First-principles data

crystal, space group, system, method, remark, result
AlGaAsSb, "Cc, No. 9", -, r2SCAN-L, -, V/N 26 Å3/atom
chalcopyrite MgSiP2, -, "uniaxially strained by -2.25% along [001], zero transverse strain", DFT-r2SCAN, -, "E(ε) − E(0) 3.026 meV per atom; uniaxial stress (+ tensile, − compressive) -2.038 GPa"
CuNb2Sb3, "P-4m2, No. 115", -, DFT-HSE06, -, density of states within about 0.2 eV of the Fermi energy 0.438 states/eV per atom; G_Hill 85.34 GPa; isotropic Young's modulus in the Voigt–Reuss–Hill (VRH) scheme 211.2 GPa; elastic stiffness constant C11 208.1 GPa; elastic stiffness constant C12 103.8 GPa; elastic stiffness constant C13 82.65 GPa
Au3AlGa2O6, C2/m, -, DFT (LDA), -, V/N 11 Å3/atom
RbAlBr5Cl, "P1, No. 1", -, DFT-r2SCAN, -, one-third of the trace of the high-frequency dielectric tensor 2.733; orientationally averaged refractive index in the long-wavelength limit 1.653
BaPdCuGa, "R3m, No. 160", (0001) plane strained biaxially by +1.5%, rev-vdW-DF2, -, density of states within about 0.2 eV of the Fermi energy 0.603 states/eV per atom; mean Fermi speed 5.169 10⁵ m/s; E(ε) − E(0) 5.239 meV per atom; mean in-plane stress (negative in compression) 2.073 GPa
ZnPbP2, I-42d, -, DFT-PBEsol, -, V/N 24 Å3/atom
KCuSe, Cmcm, on the lattice of KCuS, N12, -, calculated lowest direct band-gap energy E_dir 1.991 eV
Ga7AlN5As3, P3m1, -3% biaxial strain in the (0001) plane, SOGGA, -, V/N 14 Å3/atom
BeZnI2Br2, C2, -, PBEsol+D3(BJ), doubtful: it includes the strain energy of another functional's geometry, heat of formation -1.0 eV atom⁻¹
Ag2Rh3Zn, "P4/mmm, No. 123", in the unit cell of Ag2Cu3Zn, DFT-PBEsol, -, density of states within about 0.2 eV of the Fermi energy 1.393 states/eV per atom; degree of spin polarisation around E_F -6.91 %; largest on-site spin moment 0.302 Bohr magnetons
MnZnSe2, "P-4m2, No. 115", -, B1WC, -, largest on-site spin moment 4.251 Bohr magnetons
Mg2CoZn2Cu, "C2/m, No. 12", -, PET-OMat-S (machine-learned potential), -, bulk modulus B 86 GPa
Tl2TeCl2Br4, "I4/m, No. 87", -, DFT-PBEsol, without LO-TO splitting, highest-frequency Γ mode without LO–TO splitting 256 cm^-1
LaIr3Ge2, P6/mmm, -, DFT-PBEsol, -, V/N 17 Å3/atom
Rb3Tl2InO6, "C2/m, No. 12", -, DFT-r2SCAN, doubtful, hole eff. mass (directional harmonic avg.) 1.663 mₑ
MgSnN2, "I-42d, No. 122", under uniaxial strain of +2% in the [100] direction, DFT-r2SCAN, -, "E(ε) − E(0) 1.626 meV per atom; uniaxial stress (+ tensile, − compressive) 2.026 GPa"
Ag2CuAsS4, "I-4, No. 82", -, DFT-r2SCAN, -, V/N 21 Å3/atom
AuLi3, "Pm-3m, No. 221", -, SCAN, -, density of states within about 0.2 eV of the Fermi energy 0.292 states/eV per atom
LaPd2Al, "R-3m, No. 166", -, DFT-HSE06, -, elastic stiffness constant C13 62.65 GPa; elastic stiffness constant C33 111.6 GPa; elastic stiffness constant C44 24.23 GPa; polycrystalline Poisson's ratio ν (Hill average) 0.347; polycrystalline longitudinal sound velocity 4.114 km/s; polycrystalline transverse sound velocity 1.990 km/s
Na2LiInBr4Cl2, "P1, No. 1", -, PET-MAD-S 1.6 (machine-learned potential), -, polycrystalline transverse sound velocity 1.548 km/s; Debye temperature Θ_D from the average sound velocity 169.1 K
Ge2SSe3, "Pmn21, No. 31", -, r2SCAN+D3(BJ), -, density 5.181 g cm⁻³; average distance from each atom to its closest neighbor 2.485 Å; cell length a 3.552 Å; b 6.139 Å; lattice constant c 12.18 Å; mean Ge–neighbor distance (6 nearest neighbors) 2.517 Å
SrCaIr4Ge4, Cmmm, +1% biaxial strain in the (001) plane, BEEF-vdW, -, V/N 19 Å3/atom
AgCu5, "P4/mmm, No. 123", at a pressure of 5 GPa, EAM (force field), -, frequency of the lowest Γ-point optical mode (negative values denote imaginary frequencies) 84.35 cm^-1
Ga5Sc3N8, P3m1, -, PET-OMAD-S (machine-learned potential), -, heat of formation -1.0 eV atom⁻¹
CsKRb2Ag4Te4, "I4mm, No. 107", -, HLE16, -, conduction-band effective mass 0.30 mₑ
K5H4Cl, "Immm, No. 71", -, r2SCAN+D4, doubtful, hole eff. mass (directional harmonic avg.) 2.514 mₑ
Be2Si2AsP3, "C2, No. 5", -, DFT (LDA), -, "hole eff. mass (directional harmonic avg.) 0.281 mₑ; E_mix (ref. BeSiP2 and BeSiAs2, both I-42d) 3.881 meV per atom"
InCl2Br, C2/m, -, r2SCAN+D3(BJ), -, calculated VBM–CBM gap 3.6 eV
Y2Pt2Cu, "Immm, No. 71", -, DFT-r2SCAN, -, heat of formation -1.0 eV atom⁻¹
ZnNi2AuN, P4/mmm, -, r2SCAN+rVV10, -, calculated VBM–CBM gap 0.0 eV
WNbSi2, "P4mm, No. 99", -, MS-B86bl, -, heat of formation -0.3 eV atom⁻¹